Computed values

We ran LDA (VWN) on a two-dimensional crystal of GeSb2Se4 (remark: doubtful: the gap is so narrow that the bands may be crossed or inverted) and found that its calculated smallest direct gap is 0.383 eV.

We ran DFT-LDA on Ga4TeSeS2 (P3m1) and found that its formation energy from the elements is -0.6 eV per atom.

When Y2InGaS6 (#187) is calculated with DFT-LDA, the formation energy from the elements is -1.4 eV per atom.

We ran PBEsol+D3(BJ) on CuZnPb2O6 (#146) (remark: doubtful: it includes the strain energy of another functional's geometry) and found that its formation energy from the elements is -0.9 eV per atom.

When MnCoPd3Ni3 (P4mm) (-2% uniaxial strain along [001]) is calculated with PET-OMat-S (machine-learned potential), the mean atomic volume is 13 Å³ per atom.

We ran PBE+D3(BJ) on SnO2 (#164) and found that its formation energy from the elements is -1.6 eV per atom. As measured, SnO2 (tetragonal, P42/mnm) has a formation enthalpy of -580.7 kJ/mol (298 K).

We ran PET-MAD-S 1.6 (machine-learned potential) on ScGa2AlS6 (R3) and found that its K0 is 93 GPa.

We ran DFT (PBEsol) on Sn3HfO8 (#12) and found that its calculated smallest direct gap is 1.618 eV.

We ran DFT (PBE) on GaAlN2 (#156) and found that its mean atomic volume is 11 Å³ per atom.

We ran HSE06@PBE on MoSeTe (#160) (biaxially strained by -1% in the (0001) plane) and found that its calculated smallest direct gap is 1.778 eV.

When Hf2TaMoSi4 (Pmm2) is calculated with WC, the density of states within about 0.2 eV of the Fermi energy is 0.430 states/eV per atom.

We ran SevenNet-0 (machine-learned potential) on ilmenite-type MgGeO3 (keeping the MgCoO3 lattice) and found that its G_VRH is 93.06 GPa, its isotropic Young's modulus in the Voigt–Reuss–Hill (VRH) scheme is 241.7 GPa, its c11 is 362.6 GPa, its c12 is 160.8 GPa, its c13 is 115.8 GPa and its c33 is 303.1 GPa.